First-principles data

PBEsol on r2SCAN geometries gives the cadmium interstitial ($\mathrm{Cd_{i}}$) in nickel disilicide (Fm$\bar{3}$m, no. 225) (remark: not checked against measurements; it pushes an atom of Si off its site) a solution energy (against bulk Cd) of 4.49 eV.
r2SCAN+rVV10 on r2SCAN geometries gives an extra Co atom in densified amorphous SiO$_2$ (charge -1, Fermi level at mid-gap, mean over cells' lowest sites) (remark: not checked against measurements; the glass is a bond-switching model) a solution energy (against bulk Co) of 4.66 eV and a solution energy (against a free Co atom) of -0.23 eV.
RPBE on r2SCAN geometries gives germanium substituting for tantalum (GeTa) in tantalum nitride (P$\bar{6}$2m, no. 189) (the lowest of the inequivalent sites, rich limits set by the pure elements or spontaneous vacancies, ignoring other compounds) (remark: not checked against measurements; may not be converged with the cell's size) a solution energy (Ta-rich, Ge from bulk Ge) of 3.34 eV and a solution energy (N-rich, Ge from bulk Ge) of 1.38 eV.
RPBE on rescaled r2SCAN geometries gives sulfur trapped by the silicon vacancy in iridium monosilicide (Pnma, no. 62) (S next to 6 Ir and 2 Si, including the vacancy's formation, S taken from H2S with release of H2, removed Si referred to the pure element) (remark: not checked against measurements) a solution energy (without zero-point energy) of 2.29 eV and a solution energy (with zero-point energy from r2SCAN) of 2.22 eV.
r2SCAN gives the nitrogen interstitial ($\mathrm{N_{i}}$) in ditungsten carbide (P$\bar{3}$1m, no. 162) (most stable site, N takes a site of C and pushes that atom out, N next to 6 W, host C displaced off the lattice sites, N taken from NH3 with release of H2) (remark: not checked against measurements; the lowest interstitial has a host atom off its site, which may take a high barrier to reach; in the undisturbed crystal it would dissolve less, bind to vacancies more strongly and perhaps move faster) a solution energy (without zero-point energy) of 1.94 eV and a solution energy (with zero-point energy) of 1.52 eV.
rev-vdW-DF2 on r2SCAN+rVV10 geometries predicts that one H2 molecule in amorphous-phase Y$_2$Si$_2$O$_7$ (at one cell's lowest site, centred 2.57 Å from the nearest atom of the undisturbed glass, closest contact H to O 2.24 Å) (remark: not checked against measurements; a learned potential made the glass) has a solution energy (from the free gas, negative if bound) of -0.05 eV.
rev-vdW-DF2 on r2SCAN+rVV10 geometries predicts that one N2 molecule in amorphous GeSe (at one cell's lowest site, centred 3.33 Å from the nearest atom of the undisturbed glass, closest contact N to Ge 3.27 Å) (remark: not checked against measurements; a learned potential made the glass) has a solution energy (from the free gas, negative if bound) of -0.23 eV.
r2SCAN gives helium trapped by the oxygen vacancy in ruthenium dioxide (P4$_2$/mnm, no. 136) (He next to 3 Ru and 1 O, including the vacancy's formation, He taken from He gas, removed O referred to the pure element) (remark: not checked against measurements; run without spin, though r2SCAN would give the crystal moments; it has a very soft mode at the vacancy, so its vibrations are rough) a solution energy (with zero-point energy) of 4.72 eV.